Computed values

KTbCl4 (211) surface [P4/nbm, #125], against: Si / band alignment (HSE06, as a correction to r2SCAN+rVV10) (remark: about 0.4 eV less on a face of like energy; 4f levels left out) / VBO relative to Si (HSE06, lowest-energy facet, positive for a VBM below that of Si): 2.56 eV